Mg2Ag3Zn2 intermetallic in C2/m was studied in DFT-r2SCAN, where its plasma frequency equals 7.39 eV, its rms band velocity at the Fermi level equals 11.6 ×10⁵ m/s, its figure of merit ρ0λ equals 10.8 ×10⁻¹⁶ Ω m², its ωp,min equals 7.26 eV, its ωp,max equals 7.52 eV and its ρλ product along the best axis equals 10.7 ×10⁻¹⁶ Ω m². Within DFT-r2SCAN, TiPt7Ge2 (titanium platinum germanide) in I4/mmm is found to have a plasma frequency of 3.76 eV, an rms band velocity at the Fermi level of 5.15 ×10⁵ m/s, a figure of merit ρ0λ of 19.1 ×10⁻¹⁶ Ω m², an ωp,min of 3.05 eV, an ωp,max of 4.07 eV and a ρλ product along the best axis of 16.7 ×10⁻¹⁶ Ω m². Au2Sb3 in R-3m was studied in r2SCAN+rVV10, where its plasma frequency equals 7.04 eV, its rms band velocity at the Fermi level equals 9.45 ×10⁵ m/s, its figure of merit ρ0λ equals 10.1 ×10⁻¹⁶ Ω m², its ωp,min equals 6.32 eV, its ωp,max equals 7.38 eV and its ρλ product along the best axis equals 9.28 ×10⁻¹⁶ Ω m². Within DFT-r2SCAN, Y2WMnSi2C in Cm is found to have a plasma frequency of 1.79 eV, an rms band velocity at the Fermi level of 2.17 ×10⁵ m/s, a figure of merit ρ0λ of 35.8 ×10⁻¹⁶ Ω m², an ωp,min of 1.21 eV, an ωp,max of 2.45 eV and a ρλ product along the best axis of 19.8 ×10⁻¹⁶ Ω m². SrPtZn6 intermetallic in P4/mmm was studied in DFT-r2SCAN, where its plasma frequency equals 5.69 eV, its rms band velocity at the Fermi level equals 7.24 ×10⁵ m/s, its figure of merit ρ0λ equals 11.6 ×10⁻¹⁶ Ω m², its ωp,min equals 4.93 eV, its ωp,max equals 6.04 eV and its ρλ product along the best axis equals 10.2 ×10⁻¹⁶ Ω m². ordered Pd3In0.75Ga0.25 in P4/mmm was studied in DFT-r2SCAN, where its plasma frequency equals 4.58 eV, its rms band velocity at the Fermi level equals 4.21 ×10⁵ m/s, its figure of merit ρ0λ equals 11.9 ×10⁻¹⁶ Ω m², its ωp,min equals 4.11 eV, its ωp,max equals 4.80 eV and its ρλ product along the best axis equals 10.8 ×10⁻¹⁶ Ω m². Sr2RhPt3Bi4 intermetallic in P-4m2 was studied in r2SCAN+rVV10, where its plasma frequency equals 3.93 eV, its rms band velocity at the Fermi level equals 5.12 ×10⁵ m/s, its figure of merit ρ0λ equals 17.5 ×10⁻¹⁶ Ω m², its ωp,min equals 2.30 eV, its ωp,max equals 4.53 eV and its ρλ product along the best axis equals 13.0 ×10⁻¹⁶ Ω m². YRhP in I41md was studied in DFT-r2SCAN, where its plasma frequency equals 3.73 eV, its rms band velocity at the Fermi level equals 4.75 ×10⁵ m/s, its figure of merit ρ0λ equals 17.2 ×10⁻¹⁶ Ω m², its ωp,min equals 2.95 eV, its ωp,max equals 4.07 eV and its ρλ product along the best axis equals 14.3 ×10⁻¹⁶ Ω m². Within DFT-r2SCAN, Li2PaTiSe4 (lithium protactinium titanium selenide) in P2/m is found to have a plasma frequency of 0.35 eV, an rms band velocity at the Fermi level of 1.89 ×10⁵ m/s, a figure of merit ρ0λ of 804 ×10⁻¹⁶ Ω m², an ωp,min of 0.07 eV, an ωp,max of 0.51 eV and a ρλ product along the best axis of 375 ×10⁻¹⁶ Ω m². SrLa2Rh4As4 (strontium lanthanum rhodium arsenide) in Pmmm was studied in DFT-r2SCAN, where its plasma frequency equals 2.57 eV, its rms band velocity at the Fermi level equals 3.46 ×10⁵ m/s, its figure of merit ρ0λ equals 28.5 ×10⁻¹⁶ Ω m², its ωp,min equals 1.82 eV, its ωp,max equals 3.28 eV and its ρλ product along the best axis equals 19.3 ×10⁻¹⁶ Ω m². Ca2Au3Al4Si2 (calcium gold aluminum silicide) in Cmmm was studied in DFT-r2SCAN, where its plasma frequency equals 5.20 eV, its rms band velocity at the Fermi level equals 7.92 ×10⁵ m/s, its figure of merit ρ0λ equals 14.9 ×10⁻¹⁶ Ω m², its ωp,min equals 3.59 eV, its ωp,max equals 6.21 eV and its ρλ product along the best axis equals 10.7 ×10⁻¹⁶ Ω m². Within DFT-r2SCAN, Ca5Zn2In intermetallic in I4/mcm is found to have a plasma frequency of 3.08 eV, an rms band velocity at the Fermi level of 4.06 ×10⁵ m/s, a figure of merit ρ0λ of 22.3 ×10⁻¹⁶ Ω m², an ωp,min of 2.54 eV, an ωp,max of 3.32 eV and a ρλ product along the best axis of 19.2 ×10⁻¹⁶ Ω m². Within DFT-r2SCAN, Ir3Sn2Ge2 in C2/m is found to have a plasma frequency of 4.45 eV, an rms band velocity at the Fermi level of 5.20 ×10⁵ m/s, a figure of merit ρ0λ of 14.3 ×10⁻¹⁶ Ω m², an ωp,min of 3.03 eV, an ωp,max of 5.83 eV and a ρλ product along the best axis of 9.18 ×10⁻¹⁶ Ω m². Mn2Pd2Pt in Immm was studied in DFT-r2SCAN, where its plasma frequency equals 3.72 eV, its rms band velocity at the Fermi level equals 4.45 ×10⁵ m/s, its figure of merit ρ0λ equals 17.8 ×10⁻¹⁶ Ω m², its ωp,min equals 3.06 eV, its ωp,max equals 4.08 eV and its ρλ product along the best axis equals 14.0 ×10⁻¹⁶ Ω m². Within DFT-r2SCAN, Mg6Ir3Zn intermetallic in C2/m is found to have a plasma frequency of 3.23 eV, an rms band velocity at the Fermi level of 4.00 ×10⁵ m/s, a figure of merit ρ0λ of 22.0 ×10⁻¹⁶ Ω m², an ωp,min of 2.28 eV, an ωp,max of 4.00 eV and a ρλ product along the best axis of 15.4 ×10⁻¹⁶ Ω m². YHf5N6 in C2/m was studied in DFT-r2SCAN, where its plasma frequency equals 7.19 eV, its rms band velocity at the Fermi level equals 9.20 ×10⁵ m/s, its figure of merit ρ0λ equals 9.23 ×10⁻¹⁶ Ω m², its ωp,min equals 6.93 eV, its ωp,max equals 7.61 eV and its ρλ product along the best axis equals 8.40 ×10⁻¹⁶ Ω m². IrPtZn6 intermetallic in Fmmm was studied in DFT-r2SCAN, where its plasma frequency equals 6.18 eV, its rms band velocity at the Fermi level equals 8.07 ×10⁵ m/s, its figure of merit ρ0λ equals 10.9 ×10⁻¹⁶ Ω m², its ωp,min equals 5.15 eV, its ωp,max equals 6.82 eV and its ρλ product along the best axis equals 9.19 ×10⁻¹⁶ Ω m². Within DFT-r2SCAN, Ag5Al2 intermetallic in P-1 is found to have a plasma frequency of 7.44 eV, an rms band velocity at the Fermi level of 11.8 ×10⁵ m/s, a figure of merit ρ0λ of 10.9 ×10⁻¹⁶ Ω m², an ωp,min of 7.27 eV, an ωp,max of 7.71 eV and a ρλ product along the best axis of 10.2 ×10⁻¹⁶ Ω m². C14 FeBe2 in P6_3/mmc was studied in DFT-r2SCAN, where its plasma frequency equals 4.30 eV, its rms band velocity at the Fermi level equals 4.76 ×10⁵ m/s, its figure of merit ρ0λ equals 13.7 ×10⁻¹⁶ Ω m², its ωp,min equals 4.04 eV, its ωp,max equals 4.42 eV and its ρλ product along the best axis equals 13.6 ×10⁻¹⁶ Ω m². Within DFT-r2SCAN, Ni5RuZn6 intermetallic in Cmmm is found to have a plasma frequency of 4.46 eV, an rms band velocity at the Fermi level of 5.25 ×10⁵ m/s, a figure of merit ρ0λ of 13.8 ×10⁻¹⁶ Ω m², an ωp,min of 4.26 eV, an ωp,max of 4.71 eV and a ρλ product along the best axis of 12.6 ×10⁻¹⁶ Ω m². BaEu2CoO5 (barium europium cobalt oxide) in Immm was studied in r2SCAN+U, where its plasma frequency equals 0.79 eV, its rms band velocity at the Fermi level equals 0.91 ×10⁵ m/s, its figure of merit ρ0λ equals 91.0 ×10⁻¹⁶ Ω m², its ωp,min equals 0.55 eV, its ωp,max equals 1.01 eV and its ρλ product along the best axis equals 70.4 ×10⁻¹⁶ Ω m². Within r2SCAN+rVV10, In4SbS8 in Cm is found to have a plasma frequency of 0.25 eV, an rms band velocity at the Fermi level of 1.44 ×10⁵ m/s, an ωp,min of 0.15 eV, an ωp,max of 0.31 eV, a ρλ product along the best axis of 874 ×10⁻¹⁶ Ω m² and a current spin polarisation P of -56 %. LaMg7Zn5 intermetallic in Imm2 was studied in DFT-r2SCAN, where its plasma frequency equals 4.45 eV, its rms band velocity at the Fermi level equals 7.35 ×10⁵ m/s, its figure of merit ρ0λ equals 20.0 ×10⁻¹⁶ Ω m², its ωp,min equals 3.64 eV, its ωp,max equals 5.69 eV and its ρλ product along the best axis equals 13.3 ×10⁻¹⁶ Ω m². Within DFT-r2SCAN, Sc3TiCu2 intermetallic in P4mm is found to have a plasma frequency of 3.16 eV, an rms band velocity at the Fermi level of 3.09 ×10⁵ m/s, a figure of merit ρ0λ of 16.9 ×10⁻¹⁶ Ω m², an ωp,min of 1.63 eV, an ωp,max of 3.69 eV and a ρλ product along the best axis of 12.5 ×10⁻¹⁶ Ω m².